## intermetallic NiPd2Sn6 (P-3m1, trigonal)
r2SCAN meta-GGA results
energy of formation: -0.26 eV per atom